DFT results

When HfZrGeN (space group R3m) is calculated with PBEsol, the volume is 15.3 Å³ per atom.

We ran PBE+D3 on Al2GaIn2Sb5 (space group R3m) (uniaxially strained by +1% along [1-100]) and found that its volume is 32.5 Å³ per atom.